Calculated properties

8-formula-unit BaTiO₃ perovskite supercell with 4 Ca substituted for Ba and 4 Zr for Ti, single SQS, zero stress, space group P1 by r²SCAN+rVV10 (remark: not checked against measurements) -> effective coordination number of Ca 7.4, max. Ca displacement from ideal site 0.62 Å, average Ti–ligand bond length 1.934 Å, d_min of Ti bonds 1.789 Å, effective coordination number of Ti 4.9, max. Ti displacement from ideal site 0.29 Å
P21/c Hf₀.₅Zr₀.₅O₂ with 6.25% of the cations replaced by Ca and 12.5% by Ta, σ = 0, single SQS configuration, Hf₁₃Zr₁₃Ta₄Ca₂O₆₄ by r²SCAN+rVV10 -> effective coordination number of Ca 6.8, mean bond distance of Ca to its bonded neighbours 2.289 Å, effective coordination number of O 3.3, mean bond distance of O to its bonded neighbours 2.123 Å